* methylated amorphous SiO₂ as a model for SiOCH, with 2.8 Si–CH₃ nm⁻² and 1.4 OH nm⁻², reaction Ru(chd)(CO)3 → Ru(chd)(CO)2* + CO (Ru(chd)(CO)3 = tricarbonyl(1,3-cyclohexadiene)ruthenium), 10 Pa gas pressure, 1.45 nm² cell: transition-state theory on ωB97M-V//r²SCAN+rVV10 (remark: r2SCAN+rVV10 missed its lab check on sticking probabilities; one patch of a glass that a learned potential made; the slab may have a lower form; with estimated vibrations) log10 of the net rate per site in s⁻¹, ignoring competing reactions (150 °C) -12.8, log10 of the net rate per site in s⁻¹, ignoring competing reactions (250 °C) -10.6, log10 of the net rate per site in s⁻¹, ignoring competing reactions (350 °C) -9.1, log10 of the net rate per site in s⁻¹, ignoring competing reactions (450 °C) -8.0